Computed values

compound	space group	theory	result
As4Ir3La2Rh	P-4m2	r2SCAN	number of electrons in occupied 5d states per Ir atom 7.9; band center ε_5d − EF of occupied Ir states -3.23 eV; number of electrons in occupied 4s states per As atom 1.5; band center ε_4s − EF of occupied As states -12.16 eV; number of electrons in occupied 4p states per As atom 3.4; band center ε_4p − EF of occupied As states -4.65 eV
FeGa2Ta3Zr3	P-62m	r2SCAN	number of electrons in occupied 4s states per Ga atom 1.1; band center ε_4s − EF of occupied Ga states -6.52 eV; number of electrons in occupied 4p states per Ga atom 2.5; band center ε_4p − EF of occupied Ga states -2.18 eV
Bi2MgO6Pd	P2_1/c	r2SCAN	number of electrons in occupied 6s states per Bi atom 1.8; normalized first moment of the occupied Bi 6s projected density of states about the VBM -8.60 eV; number of electrons in occupied 6p states per Bi atom 1.3; normalized first moment of the occupied Bi 6p projected density of states about the VBM -3.92 eV; number of electrons in occupied 4d states per Pd atom 7.9; normalized first moment of the occupied Pd 4d projected density of states about the VBM -4.13 eV
Br6CdRbSb	P312	r2SCAN+rVV10	number of electrons in occupied 4p states per Rb atom 6.0; normalized first moment of the occupied Rb 4p projected density of states about the VBM -9.61 eV; number of electrons in occupied 4d states per Cd atom 10; normalized first moment of the occupied Cd 4d projected density of states about the VBM -7.52 eV; number of electrons in occupied 5s states per Sb atom 2.0; normalized first moment of the occupied Sb 5s projected density of states about the VBM -7.35 eV
AgPt3Sr4	Pmm2	r2SCAN	number of electrons in occupied 5d states per Pt atom 9.5; band center ε_5d − EF of occupied Pt states -2.50 eV; number of electrons in occupied 4d states per Ag atom 9.9; band center ε_4d − EF of occupied Ag states -5.26 eV
SeTe2	P-3m1	r2SCAN+rVV10	number of electrons in occupied 5s states per Te atom 2.0; band center ε_5s − EF of occupied Te states -11.65 eV; number of electrons in occupied 5p states per Te atom 3.8; band center ε_5p − EF of occupied Te states -3.69 eV; number of electrons in occupied 4p states per Se atom 4.4; band center ε_4p − EF of occupied Se states -2.95 eV
germanium monophosphide	Cmc2_1	r2SCAN+rVV10	number of electrons in occupied 4s states per Ge atom 1.3; normalized first moment of the occupied Ge 4s projected density of states about the VBM -9.49 eV; number of electrons in occupied 4p states per Ge atom 2.5; number of electrons in occupied 3p states per P atom 3.5; normalized first moment of the occupied P 3p projected density of states about the VBM -3.29 eV
MnO5S	P-1	r2SCAN+U	number of electrons in occupied 3d states per Mn atom 4.8; normalized first moment of the occupied Mn 3d projected density of states about the VBM -3.99 eV; number of electrons in occupied 3p states per S atom 1.2; normalized first moment of the occupied S 3p projected density of states about the VBM -6.91 eV; number of electrons in occupied 2p states per O atom 4.8; normalized first moment of the occupied O 2p projected density of states about the VBM -3.44 eV
Au2GaMg	P6_3/mmc	r2SCAN	number of electrons in occupied 5d states per Au atom 9.7; band center ε_5d − EF of occupied Au states -5.23 eV; number of electrons in occupied 4s states per Ga atom 1.5; band center ε_4s − EF of occupied Ga states -6.62 eV; number of electrons in occupied 4p states per Ga atom 2.7; band center ε_4p − EF of occupied Ga states -3.77 eV
Mn8WZr3	P1	r2SCAN	number of electrons in occupied 4d states per Zr atom 3.3; band center ε_4d − EF of occupied Zr states -1.86 eV; number of electrons in occupied 5d states per W atom 5.2; band center ε_5d − EF of occupied W states -1.76 eV; number of electrons in occupied 3d states per Mn atom 5.7; band center ε_3d − EF of occupied Mn states -2.82 eV
B2PRu5Ta2	P4/mbm	r2SCAN	number of electrons in occupied 5d states per Ta atom 3.7; band center ε_5d − EF of occupied Ta states -3.35 eV; number of electrons in occupied 4d states per Ru atom 7.2; band center ε_4d − EF of occupied Ru states -3.57 eV; number of electrons in occupied 2p states per B atom 2.5; band center ε_2p − EF of occupied B states -5.05 eV
CuLa6Sn2	P-62m	r2SCAN	number of electrons in occupied 5s states per Sn atom 1.3; band center ε_5s − EF of occupied Sn states -7.08 eV; number of electrons in occupied 5p states per Sn atom 2.9; band center ε_5p − EF of occupied Sn states -1.76 eV